IrRh2CoAl4 (space group R-3m), (10-10) facet, film thickness 4.8 Å by MACE-MPA-0 (machine-learned potential) => surface energy 2.22 J/m2
W3Al8 (space group C2/m), (100) surface, 4.5 Å film by PBEsol => electron work function 4.14 eV
L12 Ni3Sn (space group Pm-3m), Ir-on-Ni substitution, 4.17% Ir-doped by r2SCAN => lattice constant a 3.703 Å, average nearest-neighbor distance at the 12-coordinate dopant site 2.655 Å, relative change in volume per atom 1.252 %
YScAu2Ga2, (11-20) film, about 9 Å thick by PBEsol => electron work function 4.36 eV
CdZn2SeTe2 (space group C222), neutral Li interstitial defect, supercell size: 24 atoms, reference: pure elements by optB88-vdW (remark: doubtful: it includes the strain energy of another functional's geometry) => energy of formation -0.23 eV
In2Ga4Te5Se, sheet by TASK (remark: doubtful) => E_vac − E_VBM 5.32 eV
LaAgIn5 (space group P4/mmm) by r2SCAN => near-Fermi-level density of states (DOS, window half-width ≈ 0.4 eV) 0.424 states/eV per atom
ordered Cd0.8Hg0.2Se0.2Te0.8 (space group Imm2), (010) facet, film thickness 11.4 Å by HSE06 => surface energy 0.26 J/m2
V4InC2As (space group P-6m2), (11-20) facet, film thickness 6.0 Å by HSE06 => near-Fermi-level density of states (DOS, window half-width ≈ 0.2 eV) 0.556 states/eV per atom
Ta2W5 (space group R-3m), (0001) facet, film thickness 19.3 Å by r2SCAN+SOC => surface energy 3.73 J/m2
ScSb5Se3Te6 (space group Cm), sheet, 2 layers by r2SCAN+D3(BJ) (remark: doubtful) => EA 4.58 eV
ordered Ga1.5Al0.5NP (space group R3m) by r2SCAN => atomic volume 15.6 Å3/atom
CrRu3 (space group Pmmn), (001) facet, film thickness 13.8 Å by mBEEF => electron work function 4.68 eV
ordered ZrSiTe0.5Se0.5 (space group P4mm) by PET-OMat-S (machine-learned potential) => elastic constant C44 41.11 GPa, Hill-averaged Poisson ratio 0.170
ordered In0.6Al0.4N (space group I-4m2) by r2SCANh => calculated largest energy gap near the Fermi level 1.689 eV, calculated HOMO-LUMO energy gap ΔEHL 1.689 eV; vs observed: In0.6Al0.4N (alloy, P63mc): optical gap 2.3 eV (film, 298 K, apparent gap, high residual carrier concentration, optical transmittance)
MgLaPt (space group P4/nmm), (100) facet, film thickness 4.2 Å by PBEsol => calculated electronic band gap 0.00 eV